HISS predicts that the (001) surface of In2HfCl2Br4 (space group C2/m) (11.9 Å film) has a calculated lowest direct bandgap of 4.282 eV.
HISS predicts that rock-salt titanium(III) nitride (space group Fm-3m, No. 225) has a DOS near EF (about ±0.4 eV) of 0.301 states/eV per atom.
PBEsol+SOC gives a (100)-oriented tetragonal YbCr2Si2 surface (space group I4/mmm, No. 139) (3.7 Å thick film) a surface energy per unit area of 2.00 J/m2.
HISS predicts that a (001)-oriented monoclinic CrRh2Te4 surface (space group C2/m, No. 12) (11.8 Å thick film) (remark: doubtful: it includes the strain energy of another functional's geometry) has a surface energy per unit area of 1.31 J/m2.
PBEsol predicts that Mn(Ti) in tetragonal HfTiIr4Zn2 (space group P4/mmm, No. 123) (1 of 4 replaced) has a substitution energy of 2.01 eV.
PET-MAD-S 1.6 (machine-learned potential) predicts that monoclinic Ba2Cu2HfS5 (space group C2/m, No. 12) has a compression modulus of 58 GPa.
r²SCAN-L gives Be(Al) in cubic manganese aluminum (MnAl) (space group Pm-3m, No. 221) (1 of 16 replaced) a DOS near EF (about ±0.4 eV) of 0.752 states/eV per atom, a spin polarization near the Fermi level of -21.21 %, a net magnetic moment of the simulation cell (spin only) of 45.2 μB and a maximum local spin moment of 2.942 μB.
r2SCAN predicts that hexagonal FeCo7 (space group P-6m2, No. 187) has a lattice constant a of 2.471 angstrom, a c-axis lattice parameter of 16.36 angstrom, a mass density of 8.992 g/cm³, a mean nearest-neighbour distance of 2.451 angstrom and a shortest nearest-neighbor distance of 2.442 angstrom.
HSE06 gives USi3 (space group Pm-3m) a DOS near EF (about ±0.4 eV) of 0.541 states/eV per atom.
HSE06 gives neutral Vac(Rh) (11-fold site) in hexagonal HfRh6Ge3P (space group P-6m2, No. 187) (33-site supercell, all Δμ = 0 relative to the elemental phases) (remark: doubtful: it includes the strain energy of another functional's geometry) a defect formation enthalpy ΔHf of 1.88 eV.
r2SCAN predicts that SiGeO4 (space group C2) has a cell volume per atom of 13.7 Å³ per atom.
r2SCAN predicts that a (11-20)-oriented rhombohedral TiSiC2 surface (space group R3m, No. 160) (4.8 Å thick film) has a workfunction of 4.22 eV.
PBEsol gives neutral Vac(Pt) (site 2 of 2) in tetragonal FePt3Ni12 (space group I4/mmm, No. 139) (supercell size: 32 atoms) a DOS near EF (about ±0.4 eV) of 1.316 states/eV per atom, a spin polarization near the Fermi level of -53.44 %, a net magnetic moment of the simulation cell (spin only) of 23.2 μB and a maximum local spin moment of 2.977 μB.
PBEsol predicts that a neutral Ge vacancy (next to 3 Si and 1 Sn) in SnGe3Si (space group Cm) (30-atom cell) (remark: doubtful: it relaxed to a cell whose proportions differ from the given one's by over 8%) has a DOS near EF (about ±0.4 eV) of 0.249 states/eV per atom.
BEEF-vdW gives a neutral Si interstitial in Sc8Si3Te4Se (space group R-3m) (32-atom cell, from the pure elements) (remark: doubtful: it includes the strain energy of another functional's geometry) a defect formation enthalpy ΔHf of 2.57 eV.
HSE06 gives a (11-20)-oriented trigonal CrTiHfN3 surface (space group P3m1, No. 156) (6.1 Å thick film) (remark: not the ground state; doubtful: it includes the strain energy of another functional's geometry) a surface energy per unit area of 2.67 J/m2.